When NiFe5 [Cmmm] (+2.25% shear deformation between [100] and [010]) is calculated with EAM (force field), the strain energy is 0.375 meV per atom and the shear stress τ is 0.474 GPa.